Simulation summary

Compound & Symmetry & Theory & Bulk modulus [GPa] \\
\hline
iridium tin boride (Ir$_{7}$Sn$_{4}$B$_{3}$) & P6$_{3}$/m, No. 176 & DFT (r2SCAN) & 215 \\